SiH2Cl2 adsorbed on the bare (110) facet of Nb, adsorbed as the whole molecule, 0.81 per square nanometre | rev-vdW-DF2 (remark: at best metastable, as a reacted form is lower in r2SCAN+rVV10) | closest bonding distance of adsorbate Si to surface Nb: 2.53 Å